[r2SCAN+rVV10] tetragonal Na4CP2O7·2H2O in P-4: hole mass (in the ab plane) = 33 m_e, hole mass (along c) = 5.9 m_e
[DFT-r2SCAN] tetragonal CaFLiNb2O6 in I-4m2: energy above hull = 71 meV/atom, cohesive energy = 6.20 eV/atom, density = 3.99 g/cm³
[DFT-r2SCAN] tetragonal AgGa5Y in P4/mmm: shear modulus = 27.5 GPa, Young's modulus = 73.3 GPa, Poisson ratio = 0.33, density = 6.68 g/cm³, hydrostatic bulk modulus = 72.1 GPa, universal anisotropy index = 0.46
[DFT-r2SCAN] Hf3O in P6322: shear modulus = 80.9 GPa, Young's modulus = 208 GPa, Poisson ratio = 0.28, density = 13.4 g/cm³, hydrostatic bulk modulus = 160 GPa, universal anisotropy index = 0.28
[DFT-r2SCAN] tetragonal AlCa2Ge4Zn3 in P-4m2: electrons per atom (filled shells, Ge 4p) = 3.7, band centre from the Fermi level (filled shells, Ge 4p) = -3.44 eV
[DFT-r2SCAN] Sc2GeSb in Cmcm: nearest neighbours (Ge–Ge) = 2.73 Å, nearest neighbours (Sc–Sb) = 2.83 Å
[DFT-r2SCAN] monoclinic AuCoZr3 in C2/m: plasma frequency = 2.34 eV, rms Fermi velocity = 2.04 ×10⁵ m/s, resistivity times mean free path = 19.6 ×10⁻¹⁶ Ω m², lowest plasma frequency = 2.01 eV, highest plasma frequency = 2.78 eV, resistivity times mean free path along best axis = 14.6 ×10⁻¹⁶ Ω m²
[DFT-r2SCAN] monoclinic O29Ta12 in C2/m: states at the Fermi level per eV per atom of its element (Ta 5d) = 0.68, states at the Fermi level per eV per atom of its element (O 2p) = 0.019
[r2SCAN+rVV10] Mg3BiSb in P3m1: gap slope with pressure = 21.0 meV/GPa, theoretical gap slope with log volume = -0.94 eV, theoretical least direct gap slope with log volume = -4.17 eV, hydrostatic bulk modulus = 44.8 GPa
[r2SCAN shifted to the HSE06 gap] MgZn4(Se2O4)(Se2O5)2(SeO3)2 in P1: onset of direct absorption at 1 per μm = 3.32 eV, theoretical onset above band gap = 0.03 eV, onset of direct absorption at 10 per μm = 4.77 eV, direct absorption at 589 nm = 0.00 per μm, efficiency of an ideal solar cell 0.5 μm thick by direct absorption = 2.0 %
[DFT-r2SCAN] orthorhombic Au2InSn in Pmmn: mean Bader charge (Au) = -0.72 e, mean Bader charge (In) = 0.75 e, mean Bader charge (Sn) = 0.69 e
[DFT-r2SCAN] VNi2Ru in P4/mmm: permittivity at 633 nm (ε1) = -8.0, permittivity at 633 nm (ε2) = 47